An O atom (in C3H11HfO3Si; bonded to Si and Hf) of the adsorbed product of the step Hf-O-H* + SiMe3(NMe2) → Hf-O-SiMe3* + HNMe2 (earlier: HfCl4 binds at O-H and loses Cl as HCl, then H2O replaces the grafted group's Cl with OH, releasing HCl (three times)) on α-cristobalite SiO2(101) with 4.9 Q³ silanols/nm² (adsorbate coverage of 0.61 per nm²) was studied in r2SCAN ΔSCF on r2SCAN+rVV10 geometries (remark: its lab check passed, but had no case like this; the product may have lower forms), where its O 1s BE (vs. E_vac of the adsorbate-free surface, one-point calibration to experiment) equals 536.55 eV, its ΔE_B(O 1s) relative to the substrate line equals -1.42 eV, its initial-state term of ΔE_B(O 1s) relative to the substrate line equals -0.84 eV and its O 1s final-state shift vs. the substrate line equals -0.58 eV.